Simulation summary

At the r2SCAN level, a neutral O vacancy in Sc7Ga(AsO4)8 in P-4m2 (O-rich) shows a defect formation energy of 2.13 eV.
At the r²SCAN+U level, a neutral missing vanadium atom in calcium vanadium oxide (CaV₂O₄) in Fddd (vanadium-rich environment) shows a defect formation energy of 3.13 eV.
According to r²SCAN+rVV10, a neutral missing O atom in As₂CaFe₄O₂₄S₄ in P1̄ (oxygen-rich environment) has a defect formation energy of 2.20 eV.
According to r2SCAN, a neutral missing Ni atom in Fe-Ni-Pt compound Fe₄Ni₃Pt₂ in I4/mmm (nickel-rich environment) has a defect formation energy of 1.80 eV.